Computed values

At the r2SCAN+U level, Ni2CrVO6 (R3) shows a bulk modulus of 191 GPa. At the DFT (PBEsol) level, hexagonal Ta2IrAl3 (P63/mmc) shows a bulk modulus of 199 GPa. According to DFT (r2SCAN), LiY2Mg2AlB12 (Pmc21) has a bulk modulus of 167 GPa. According to DFT (r2SCAN), tetragonal SrDyAlO4 (I4mm) has a bulk modulus of 171 GPa. At the DFT (r2SCAN) level, monoclinic Cs2KGaOS2 (P21/c) shows a bulk modulus of 19 GPa. At the DFT (r2SCAN) level, tetragonal BC2P (I-42d) shows a bulk modulus of 283 GPa. At the DFT (r2SCAN) level, monoclinic ordered SiTe0.5S1.5 (C2) shows a bulk modulus of 26 GPa. At the DFT (PBEsol) level, monoclinic Cu7MgGe8O24 (P2/m) shows a bulk modulus of 36 GPa. At the DFT (r2SCAN) level, orthorhombic Mn2Si13C11N4 (Cmc21) shows a bulk modulus of 215 GPa. According to DFT (r2SCAN), tetragonal Fe5Co2Ni (P4/mmm) has a bulk modulus of 193 GPa. At the DFT (r2SCAN) level, B2O3 (Pbcn) shows a bulk modulus of 164 GPa. When B2O3 (amorphous, glass) is measured, the bulk modulus is 14.2 GPa (ultrasonic). According to DFT (r2SCAN), cubic Fe2Ni3Pt3 (Im-3m) has a bulk modulus of 224 GPa.